HF adsorbed on the Al-terminated (110) surface of γ-TiAl
functional: optB88-vdW//rev-vdW-DF2
remark: the same calculation in rev-vdW-DF2 missed its lab check; some starts fell apart, so it may be short-lived
energy of adsorption (negative = exothermic): -0.27 eV

InMe3 adsorbed on hydroxylated monoclinic HfO2(-111), with 2.3 terminal OH and 2.3 bridging OH per nm², molecular adsorption, coverage 0.76 nm⁻²
functional: ωB97M-V//r2SCAN+rVV10
remark: not checked against measurements
adsorption energy, defined as E(adsorbate/surface) − E(surface) − E(free adsorbate): -1.43 eV

SiCl$_4$/Si(100)-(2×1) with NH$_2$ and H on opposite ends of each dimer and every NH$_2$ on the same side of the row, molecular adsorption, coverage 0.85 nm⁻²
functional: rev-vdW-DF2//r2SCAN+rVV10
remark: not checked against measurements
adsorption energy, defined as E(adsorbate/surface) − E(surface) − E(free adsorbate): -0.38 eV

InCl$_3$ on clean NiAl(110), molecular adsorption, coverage 1.08 nm⁻²
functional: r2SCAN+rVV10
remark: this method missed its lab check; counts from the monomer, though the vapour can be largely dimers
adsorption energy, defined as E(adsorbate/surface) − E(surface) − E(free adsorbate): -2.58 eV

aniline adsorbed on amorphous SiO2 with 4.1 OH per nm², coverage 0.69 per nm², intact
functional: ωB97M-V//r2SCAN+rVV10
remark: the same calculation in r2SCAN+rVV10 missed its lab check; one small patch, and a learned potential made the glass; the surface is metastable, as it has a lower form
adsorption energy, defined as E(adsorbate/surface) − E(surface) − E(free adsorbate): -1.17 eV

SiH$_3$CH$_3$* on Mo(110)
functional: rev-vdW-DF2
remark: this method missed its lab check; some starts fell apart, so it may be short-lived
energy of adsorption (negative = exothermic): -2.03 eV
formation energy taking CH$_4$(g), SiH$_4$(g) and H$_2$(g) as reference states: -1.78 eV

SiCl$_2$ on clean Ge(100)-p(2×2) with buckled dimers, molecular adsorption, coverage 0.78 nm⁻²
functional: rev-vdW-DF2//r2SCAN+rVV10
remark: the same calculation in r2SCAN+rVV10 missed its lab check
adsorption energy, defined as E(adsorbate/surface) − E(surface) − E(free adsorbate): -1.83 eV

PCl$_3$ adsorbed on hydroxylated m-ZrO$_2$(-111), 4.5 bridging OH nm⁻², molecular adsorption, coverage 0.75 nm⁻²
functional: ωB97M-V//r2SCAN+rVV10
remark: not checked against measurements; at best metastable, as a reacted form is lower in r2SCAN+rVV10
adsorption energy, defined as E(adsorbate/surface) − E(surface) − E(free adsorbate): -0.83 eV

CF2 adsorbed on bare Ru(0001), coverage 0.99 per nm², intact
functional: vdW-DF2
remark: the same calculation in r2SCAN+rVV10 missed its lab check
adsorption energy, defined as E(adsorbate/surface) − E(surface) − E(free adsorbate): -2.11 eV

amorphous Al$_2$O$_3$ with 7.2 F per nm², with adsorbed SiH$_4$, molecular adsorption, coverage 0.90 nm⁻²
functional: RPBE-D3//r2SCAN+rVV10
remark: not checked against measurements; one small patch, and a learned potential made the glass; the surface is metastable, as it has a lower form
adsorption energy, defined as E(adsorbate/surface) − E(surface) − E(free adsorbate): -0.39 eV

ZrCl$_4$ on clean W(110), molecular adsorption, coverage 0.88 nm⁻²
functional: RPA@PBEsol//r2SCAN+rVV10
remark: not checked against measurements; the RPA's k-mesh may be too coarse; partly dissociated, with a bond stretched by over 18%
adsorption energy, defined as E(adsorbate/surface) − E(surface) − E(free adsorbate): -3.05 eV

C$_2$H$_6$ adsorbed on fluorinated rutile TiO$_2$(110) with 5.2 terminal and 5.2 bridging F per nm², molecular adsorption, coverage 0.87 nm⁻²
functional: ωB97M-V//r2SCAN+rVV10
remark: not checked against measurements; depends on the slab's thickness; the surface is metastable, as it has a lower form
adsorption energy, defined as E(adsorbate/surface) − E(surface) − E(free adsorbate): -0.22 eV

Mo(NMe2)4 adsorbed on bare β-Mo2N(001), molecular adsorption, coverage 0.69 nm⁻²
functional: r2SCAN+rVV10
remark: this method missed its lab check; the surface is metastable, as it has a lower form
adsorption energy, defined as E(adsorbate/surface) − E(surface) − E(free adsorbate): -4.31 eV

Ir(MeCp)(chd) adsorbed on Ir(211), chd: 1,3-cyclohexadiene
functional: rev-vdW-DF2
remark: this method missed its lab check; some starts fell apart, so it may be short-lived
energy of adsorption (negative = exothermic): -4.90 eV
formation energy relative to Ir(s), CH$_4$(g) and H$_2$(g): 8.67 eV

SiMe3Cl adsorbed on hydroxylated bixbyite In2O3(111), with 3.4 bridging OH per nm², molecular adsorption, coverage 0.56 nm⁻²
functional: HSE06-D3//r2SCAN+rVV10
remark: not checked against measurements; at best metastable, as a reacted form is lower in r2SCAN+rVV10
adsorption energy, defined as E(adsorbate/surface) − E(surface) − E(free adsorbate): -0.76 eV

SiH$_4$ adsorption complex on an isolated two-dimensional WS$_2$ single layer, molecular adsorption, coverage 0.72 nm⁻²
functional: RPBE-D3//r2SCAN+rVV10
remark: not checked against measurements
adsorption energy, defined as E(adsorbate/surface) − E(surface) − E(free adsorbate): -0.22 eV